Simulation summary

## AgScO2 (No. 194), neutral Ag_{Sc}, 32-atom supercell, referenced to the pure elements
r2SCAN results
remark: doubtful: it includes the strain energy of another functional's geometry
formation enthalpy: 10.08 eV

## HfSn4S10 (P-3m1)
PBE+D3(BJ) results
unit cell dimension a: 3.652 Å
cell parameter along the c axis: 28.99 Å

## GaInP2 (No. 156)
r2SCAN results
remark: doubtful: it includes the strain energy of another functional's geometry
ΔH_f: -0.40 eV per atom

## Al2TeSe (R3m), sheet, 4 layers
PBE+D3(BJ) results
cleavage energy E_cl: 0.30 J/m^2

## Al2Ti4CN (No. 164)
PBEsol results
electronic density of states near the Fermi level (within about 0.4 eV): 0.426 states/eV per atom

## cubic Na3SbSe4 (I-43m)
GW (G₀W₀@PBEsol) results
calculated band-gap energy: 2.07 eV

## CaB6(110) surface (No. 221), film thickness 11.7 Å
PBE results
work function: 5.07 eV
experiment: CaB6 (Pm-3m): work function = 2.9 eV (effective Richardson value, thermionic emission)

## SnNiAg2 (No. 129)
PBEsol results
mean atomic volume: 16.1 Å^3/atom